Calculated properties

Q: What does LC-ωPBE-D3(BJ)/SMD//B3LYP-D4 give for Si-N bond breaking by acid hydrolysis (H<sub>3</sub>O⁺ in water, Si3N4 cluster model Si(NH<sub>2</sub>)<sub>2</sub>F-NHSiH<sub>3</sub>) (2 further explicit waters, etchant at 1 mol/L, an alternative to the lowest path found, associative path) (remark: this method missed its lab check; rough, as a constrained structure stands in for a saddle; ωB97M-V's Si-N barriers are far below those from measured etch rates)?
A: The Gibbs energy barrier at 25 °C (largest rise from the reactants or any minimum reached first) is 60.2 kJ/mol.

Q: What does ωB97M-V/SMD//B3LYP-D4 give for the aqueous cleavage of the Si-N bond of Si(NH2)(OH)2-N(SiH3)2 (a cluster model of silicon nitride) by HF (3 further explicit waters, etchant at 1 mol/L, associative path) (remark: this method missed its lab check; probably overstates the barrier, as another protonated group would leave first; a lower path may exist; ωB97M-V's Si-N barriers are far below those from measured etch rates)?
A: The Gibbs energy barrier at 25 °C (largest rise from the reactants or any minimum reached first) is 76.0 kJ/mol, the log10 of the Eyring rate per bond in s⁻¹ (25 °C, 1 mol/L of etchant) is -0.5 and the log10 of the second-order Eyring rate constant per bond in L mol⁻¹ s⁻¹ (25 °C, dilute limit) is 5.1.